Calculated properties

Q: What does DFT-r2SCAN give for In1 La2 Ni2 (space group Pbam, No. 55) (axes c < a < b)?
A: The cell parameter a is 7.611 Å, the lattice constant b is 15.413 Å and the cell parameter along the c axis is 3.902 Å.

Task: estimate the r²SCAN + a Boltzmann size-effect model result for Ag2 Cd1 Mg1 (space group Fm$\bar{3}$m, No. 225) ((001) top surface, current along [110], single crystal with fully diffuse surfaces) (remark: not checked against measurements; its bulk resistivity comes from a calculation that missed its lab check).
Answer: square-wire resistivity at 295 K and 5 nm linewidth 25.1 μΩ·cm, square-wire resistivity at 295 K and 10 nm linewidth 14.6 μΩ·cm and square-wire resistivity at 295 K and 20 nm linewidth 9.27 μΩ·cm

Task: estimate the LAK on r²SCAN geometries result for a Zn atom (neighbours O at 1.97, 1.97, 2.01 and 2.04 Å; nearest metal Zn at 3.02 Å; 2.65 Å from the defect) at an O vacancy (charge +2; the missing O was bonded to 1 In, 1 Ga and 1 Zn; nearest metals In at 2.2 Å, Ga at 2.5 Å, Zn at 2.7 Å, Zn at 3.0 Å and Ga at 3.8 Å) in a-In–Ga–Zn–O with cation ratio In:Ga:Zn = 1:3:2 (remark: such values missed their lab check; a learned potential made the glass; includes a lasting rearrangement of the glass; the sign means little, as η is near 1).
Answer: ⁶⁷Zn NQCC (C_Q) -8.6 MHz and quadrupolar asymmetry 0.92

Q: What does DFT-r2SCAN give for an O atom (bonded to 3 In; to 4 In without the defect; 2.78 Å from the defect) at an O vacancy holding two H (charge +2; as one H on metal and a hydroxyl; the missing O was bonded to 4 In; nearest metals In at 1.9 Å, In at 2.2 Å, In at 2.3 Å, In at 2.5 Å and In at 3.7 Å) in non-crystalline In$_{2}$O$_{3}$ (remark: such values missed their lab check; a learned potential made the glass; the sign means little, as η is near 1)?
A: The ¹⁷O quadrupole coupling C_Q (eQV_zz/h) is -3.79 MHz and the quadrupolar asymmetry is 0.93.